Computed values

| Compound | Space group | System | Method | Remark | Result |
|---|---|---|---|---|---|
| Ti2N | P42/mnm | P interstitial migration, at rest P takes a site of N and pushes that atom out, in the fastest direction, along [001], under 1 bar of P2, as if the solution stayed dilute and no compound formed | RPBE + harmonic transition-state theory on rescaled r2SCAN geometries and vibrations | not checked against measurements; the lowest interstitial has a host atom off its site, which may take a high barrier to reach; in the undisturbed crystal it would dissolve less, bind to vacancies more strongly and perhaps move faster; one saddle of the network is mostly a move of host atoms, with an assumed prefactor; a lower path may have been missed; reaching this path from the most stable site may cost more | base-10 logarithm of the permeability in atoms per meter per second at 100 °C 6.9; base-10 logarithm of the permeability in atoms per meter per second at 400 °C 11.1; base-10 logarithm of the permeability in atoms per meter per second at 800 °C 13.2 |
| Ta2C | P-3m1 | Cl interstitial migration, at rest Cl takes a site of C and pushes that atom out, in the fastest direction, within the (001) plane, under 1 bar of Cl2, as if the solution stayed dilute and no compound formed | r2SCAN+rVV10 + harmonic transition-state theory on rescaled r2SCAN geometries and vibrations | not checked against measurements; the lowest interstitial has a host atom off its site, which may take a high barrier to reach; in the undisturbed crystal it would dissolve less, bind to vacancies more strongly and perhaps move faster; one saddle of the network is mostly a move of host atoms, with an assumed prefactor; one hop wasn't confirmed by a DFT saddle, so a barrier may be higher; reaching this path from the most stable site may cost more | base-10 logarithm of the permeability in atoms per meter per second at 100 °C -76.6; base-10 logarithm of the permeability in atoms per meter per second at 400 °C -34.9; base-10 logarithm of the permeability in atoms per meter per second at 800 °C -15.5 |
| TiC | Fm-3m | F interstitial migration, at rest F takes a site of C and pushes that atom out, under 1 bar of F2, as if the solution stayed dilute and no compound formed | RPBE + harmonic transition-state theory on rescaled r2SCAN geometries and vibrations | not checked against measurements; one saddle of the network is mostly a move of host atoms, with an assumed prefactor; a lower path may have been missed; beyond the dilute limit, so only a formal value | base-10 logarithm of the permeability in atoms per meter per second at 100 °C -27.4; base-10 logarithm of the permeability in atoms per meter per second at 400 °C -6.6; base-10 logarithm of the permeability in atoms per meter per second at 800 °C 3.0 |
| Ta4N3 | I4/mmm | F interstitial migration, on the way F takes a site of N and pushes that atom out, in the fastest direction, nearly isotropic, under 1 bar each of HF and H2, as if the solution stayed dilute and no compound formed | r2SCAN+rVV10 + harmonic transition-state theory on rescaled r2SCAN geometries and vibrations | not checked against measurements | base-10 logarithm of the permeability in atoms per meter per second at 100 °C -54.0; base-10 logarithm of the permeability in atoms per meter per second at 400 °C -22.0; base-10 logarithm of the permeability in atoms per meter per second at 800 °C -7.1 |
| Ni2Al3 | P-3m1 | Ar interstitial migration, in the fastest direction, within the (001) plane, under 1 bar of Ar, as if the solution stayed dilute and no compound formed | r2SCAN + harmonic transition-state theory | not checked against measurements; one saddle of the network is mostly a move of host atoms, with an assumed prefactor; reaching this path from the most stable site may cost more | base-10 logarithm of the permeability in atoms per meter per second at 100 °C -92.3; base-10 logarithm of the permeability in atoms per meter per second at 400 °C -44.4; base-10 logarithm of the permeability in atoms per meter per second at 800 °C -22.1 |
| TiSi2 | Fddd | P migration by the interstitial mechanism, at rest P takes a site of Si and pushes that atom out, with a the shortest axis and c the longest, in the fastest direction, along [100], under 1 bar each of PH3 and H2, as if the solution stayed dilute and no compound formed | r2SCAN + harmonic transition-state theory | not checked against measurements; the lowest interstitial has a host atom off its site, which may take a high barrier to reach; in the undisturbed crystal it would dissolve less, bind to vacancies more strongly and perhaps move faster; one saddle of the network is mostly a move of host atoms, with an assumed prefactor; an unconverged hop may be higher | base-10 logarithm of the permeability in atoms per meter per second at 100 °C -9.8 |
| ZrSi2 | Cmcm | P migration by the interstitial mechanism, at rest P takes a site of Si and pushes that atom out, in the fastest direction, along [100], under 1 bar each of PH3 and H2, as if the solution stayed dilute and no compound formed | r2SCAN + harmonic transition-state theory | not checked against measurements; one saddle of the network is mostly a move of host atoms, with an assumed prefactor; a lower path may have been missed | base-10 logarithm of the permeability in atoms per meter per second at 100 °C -30.7; base-10 logarithm of the permeability in atoms per meter per second at 400 °C -6.8; base-10 logarithm of the permeability in atoms per meter per second at 800 °C 4.4 |
| Mo2C | Pbcn | Cl interstitial migration, in the fastest direction, along [001], under 1 bar each of HCl and H2, as if the solution stayed dilute and no compound formed | RPBE + harmonic transition-state theory on rescaled r2SCAN geometries and vibrations | not checked against measurements; the lowest interstitial has a host atom off its site, which may take a high barrier to reach; in the undisturbed crystal it would dissolve less, bind to vacancies more strongly and perhaps move faster; the small cell strains the saddle, raising its energy; one saddle of the network is mostly a move of host atoms, with an assumed prefactor; reaching this path from the most stable site may cost more | base-10 logarithm of the permeability in atoms per meter per second at 100 °C -76.6; base-10 logarithm of the permeability in atoms per meter per second at 400 °C -35.1; base-10 logarithm of the permeability in atoms per meter per second at 800 °C -15.8 |
| WN | Pm-3m | Cl interstitial migration, at rest Cl takes a site of N and pushes that atom out, under 1 bar each of HCl and H2, as if the solution stayed dilute and no compound formed | PBEsol + harmonic transition-state theory on rescaled r2SCAN geometries and vibrations | not checked against measurements; the lowest interstitial has a host atom off its site, which may take a high barrier to reach; in the undisturbed crystal it would dissolve less, bind to vacancies much more strongly and perhaps move faster; one saddle of the network is mostly a move of host atoms, with an assumed prefactor; a lower path may have been missed | base-10 logarithm of the permeability in atoms per meter per second at 100 °C -102.1; base-10 logarithm of the permeability in atoms per meter per second at 400 °C -49.3; base-10 logarithm of the permeability in atoms per meter per second at 800 °C -24.8 |
| Nb2N | P-31m | Cl interstitial migration, at rest Cl takes a site of N and pushes that atom out, in the fastest direction, within the (001) plane, under 1 bar of Cl2, as if the solution stayed dilute and no compound formed | PBEsol + harmonic transition-state theory on rescaled r2SCAN geometries and vibrations | not checked against measurements; the lowest interstitial has a host atom off its site, which may take a high barrier to reach; in the undisturbed crystal it would dissolve less, bind to vacancies more strongly and perhaps move faster; the small cell strains the saddle, raising its energy; reaching this path from the most stable site may cost more | base-10 logarithm of the permeability in atoms per meter per second at 100 °C -46.7; base-10 logarithm of the permeability in atoms per meter per second at 400 °C -18.4; base-10 logarithm of the permeability in atoms per meter per second at 800 °C -5.3 |
| Ni3Si | Pm-3m | Ar interstitial migration, at rest Ar takes a site of Si and pushes that atom out, under 1 bar of Ar, as if the solution stayed dilute and no compound formed | r2SCAN + harmonic transition-state theory | not checked against measurements; the lowest interstitial has a host atom off its site, which may take a high barrier to reach; in the undisturbed crystal it would dissolve less, bind to vacancies more strongly and perhaps move faster; the small cell strains the interstitial, raising its energy; the small cell strains the saddle, raising its energy; reaching this path from the most stable site may cost more | base-10 logarithm of the permeability in atoms per meter per second at 100 °C -154.5; base-10 logarithm of the permeability in atoms per meter per second at 400 °C -78.8; base-10 logarithm of the permeability in atoms per meter per second at 800 °C -43.7 |
| HfB2 | P6/mmm | Cl interstitial migration, in the fastest direction, along [001], under 1 bar of Cl2, as if the solution stayed dilute and no compound formed | PBEsol + harmonic transition-state theory on rescaled r2SCAN geometries and vibrations | not checked against measurements | base-10 logarithm of the permeability in atoms per meter per second at 100 °C -156.5; base-10 logarithm of the permeability in atoms per meter per second at 400 °C -78.8; base-10 logarithm of the permeability in atoms per meter per second at 800 °C -42.8 |
| Os | P63/mmc | F interstitial migration, in the fastest direction, along [001], under 1 bar of F2, as if the solution stayed dilute and no compound formed | PBEsol + harmonic transition-state theory on rescaled r2SCAN geometries and vibrations | not checked against measurements; reaching this path from the most stable site may cost more | base-10 logarithm of the permeability in atoms per meter per second at 100 °C -67.3; base-10 logarithm of the permeability in atoms per meter per second at 400 °C -29.2; base-10 logarithm of the permeability in atoms per meter per second at 800 °C -11.5 |
| Ni3Al | Pm-3m | Br migration by the interstitial mechanism, on the way Br takes a site of Ni and pushes that atom out, under 1 bar of Br2, as if the solution stayed dilute and no compound formed | r2SCAN + harmonic transition-state theory | not checked against measurements; run without spin, though r2SCAN would give the crystal moments; the small cell strains the interstitial, raising its energy; the small cell strains the saddle, raising its energy | base-10 logarithm of the permeability in atoms per meter per second at 100 °C -71.7; base-10 logarithm of the permeability in atoms per meter per second at 400 °C -32.0; base-10 logarithm of the permeability in atoms per meter per second at 800 °C -13.6 |
| NbSi2 | P6222 | C migration by the interstitial mechanism, in the fastest direction, within the (001) plane, under 1 bar each of CH4 and H2, as if the solution stayed dilute and no compound formed | r2SCAN + harmonic transition-state theory | not checked against measurements | base-10 logarithm of the permeability in atoms per meter per second at 100 °C -37.5; base-10 logarithm of the permeability in atoms per meter per second at 400 °C -8.5; base-10 logarithm of the permeability in atoms per meter per second at 800 °C 5.2 |
| Re | P63/mmc | N interstitial migration, in the fastest direction, along [001], under 1 bar of N2, as if the solution stayed dilute and no compound formed | r2SCAN+rVV10 + harmonic transition-state theory on rescaled r2SCAN geometries and vibrations | the same calculation in r2SCAN missed its lab check on diffusivities | base-10 logarithm of the permeability in atoms per meter per second at 100 °C -9.4; base-10 logarithm of the permeability in atoms per meter per second at 400 °C 3.3; base-10 logarithm of the permeability in atoms per meter per second at 800 °C 9.3 |
| IrO2 | P42/mnm | C migration by the interstitial mechanism, at rest C takes a site of O and pushes that atom out, in the fastest direction, along [001], under 1 bar each of CH4 and H2, as if the solution stayed dilute and no compound formed | r2SCAN + harmonic transition-state theory | not checked against measurements | base-10 logarithm of the permeability in atoms per meter per second at 100 °C -62.0; base-10 logarithm of the permeability in atoms per meter per second at 400 °C -22.1; base-10 logarithm of the permeability in atoms per meter per second at 800 °C -3.4 |
| TaSi2 | P6222 | N interstitial migration, in the fastest direction, within the (001) plane, under 1 bar of N2, as if the solution stayed dilute and no compound formed | r2SCAN+rVV10 + harmonic transition-state theory on rescaled r2SCAN geometries and vibrations | not checked against measurements; a lower path may have been missed | base-10 logarithm of the permeability in atoms per meter per second at 100 °C -18.2; base-10 logarithm of the permeability in atoms per meter per second at 400 °C -2.2; base-10 logarithm of the permeability in atoms per meter per second at 800 °C 5.3 |
| HfN | Fm-3m | P interstitial migration, at rest P takes a site of N and pushes that atom out, under 1 bar of P2, as if the solution stayed dilute and no compound formed | r2SCAN+rVV10 + harmonic transition-state theory on rescaled r2SCAN geometries and vibrations | not checked against measurements; the small cell strains the interstitial, raising its energy; the small cell strains the saddle, raising its energy | base-10 logarithm of the permeability in atoms per meter per second at 100 °C -96.1; base-10 logarithm of the permeability in atoms per meter per second at 400 °C -45.3; base-10 logarithm of the permeability in atoms per meter per second at 800 °C -21.6 |
| W2C | P-31m | O interstitial migration, in the fastest direction, within the (001) plane, under 1 bar of O2, as if the solution stayed dilute and no compound formed | r2SCAN + harmonic transition-state theory | not checked against measurements | base-10 logarithm of the permeability in atoms per meter per second at 800 °C 14.5 |
| Ta2N | P-31m | P interstitial migration, at rest P takes a site of N and pushes that atom out, in the fastest direction, within the (001) plane, under 1 bar each of PH3 and H2, as if the solution stayed dilute and no compound formed | r2SCAN+rVV10 + harmonic transition-state theory on rescaled r2SCAN geometries and vibrations | not checked against measurements; the lowest interstitial has a host atom off its site, which may take a high barrier to reach; in the undisturbed crystal it would dissolve less, bind to vacancies more strongly and perhaps move faster; one saddle of the network is mostly a move of host atoms, with an assumed prefactor; reaching this path from the most stable site may cost more | base-10 logarithm of the permeability in atoms per meter per second at 100 °C -41.2; base-10 logarithm of the permeability in atoms per meter per second at 400 °C -12.8; base-10 logarithm of the permeability in atoms per meter per second at 800 °C 0.5 |
| Pd2Si | P-62m | Cl interstitial migration, on the way Cl takes a site of Pd and pushes that atom out, in the fastest direction, nearly isotropic, under 1 bar each of HCl and H2, as if the solution stayed dilute and no compound formed | PBEsol + harmonic transition-state theory on rescaled r2SCAN geometries and vibrations | not checked against measurements; the whole cell distorts at a saddle, so it may depend much on the cell's size; the small cell strains the saddle, raising its energy; the barrier within one plane is at rougher settings; one hop wasn't confirmed by a DFT saddle, so a barrier may be higher; a lower path may have been missed | base-10 logarithm of the permeability in atoms per meter per second at 100 °C -59.4; base-10 logarithm of the permeability in atoms per meter per second at 400 °C -25.0; base-10 logarithm of the permeability in atoms per meter per second at 800 °C -9.0 |
| NbN | P-6m2 | F interstitial migration, in the fastest direction, along [001], under 1 bar each of HF and H2, as if the solution stayed dilute and no compound formed | PBEsol + harmonic transition-state theory on rescaled r2SCAN geometries and vibrations | not checked against measurements | base-10 logarithm of the permeability in atoms per meter per second at 100 °C -67.9; base-10 logarithm of the permeability in atoms per meter per second at 400 °C -29.9; base-10 logarithm of the permeability in atoms per meter per second at 800 °C -12.2 |
| ZrN | Fm-3m | Br interstitial migration, at rest Br takes a site of N and pushes that atom out, under 1 bar each of HBr and H2, as if the solution stayed dilute and no compound formed | r2SCAN+rVV10 + harmonic transition-state theory on rescaled r2SCAN geometries and vibrations | not checked against measurements; the small cell strains the interstitial, raising its energy; the small cell strains the saddle, raising its energy | base-10 logarithm of the permeability in atoms per meter per second at 100 °C -148.1; base-10 logarithm of the permeability in atoms per meter per second at 400 °C -74.6; base-10 logarithm of the permeability in atoms per meter per second at 800 °C -40.5 |